DFT results

CoCu₇ in P2/m, #10, using the AgCu₇ cell parameters by BEEF-vdW → calculated bandgap energy 0.0 eV
CsSrBiBr₆ in P3̄1c, #163 by DD-RSH-CAM → calculated bandgap energy 6.1 eV
Ba₂AuNiSb₂ in P6̄m2, #187 by MACE-MPA-0 (machine-learned potential) → elastic tensor component C44 23.88 GPa, Voigt-Reuss-Hill Poisson ratio ν_VRH 0.272, longitudinal wave speed cL in a polycrystal 3.388 km/s, vt (polycrystal) 1.895 km/s, θD^el 202.4 K
MgScPt₄Ga₂ in Amm2, #38 by r2SCAN → formation energy per atom -0.9 eV per atom
ordered Mg₀.₆Hg₀.₄Se₀.₂Te₀.₈ in R3m, #160, (0001) plane strained biaxially by +2%, remaining dimensions unchanged by PBEsol → me* 0.04 m₀
PbGe₂Cl₆ in C2/m, #12 by r2SCAN → calculated minimum vertical band gap 3.058 eV
Hf₃Mn₂Ag in P4/mmm, #123, 10 GPa by r²SCAN+rVV10 → cell volume per atom 16 Å^3/atom
VTeS in P2/m, #10, spin polarization neglected by LDA → electronic density of states near the Fermi level (within about 0.4 eV) 0.698 states/eV per atom